First-principles data

| Formula | Symmetry | Functional | Result |
|---|---|---|---|
| Pd5AgBi | P4/mmm | r2SCAN | mean Bader basin volume (Pd) 17.3 Å³; mean Bader basin volume (Ag) 15.2 Å³; mean Bader basin volume (Bi) 21.4 Å³ |
| K3IBr6 | P21/c | r²SCAN+rVV10 | volume 36.2 Å³ per atom |
| Rb<sub>3</sub>NaIrO<sub>6</sub> | R-3c, No. 167 | r2SCAN | cohesive energy with spin-orbit coupling 3.72 eV/atom |
| AgUBr<sub>6</sub> | C2, No. 5 | r²SCAN+rVV10 | formation energy -1.19 eV per atom |